## BN (boron nitride), PKA on the B sublattice, hexagonal BN structure, atom with 3 N neighbours, 192 atoms at 0 K, lattice from r2SCAN+rVV10, recoil direction [0.37 -1 0.63 0.62] (58° from a bond), passing 0.6 Å from the N atom 4.1 Å along the path, one run with a 39.1 eV recoil
r²SCAN molecular dynamics results
displacement of the primary knock-on atom from its lattice site at 257.9 fs: 5.54 angstrom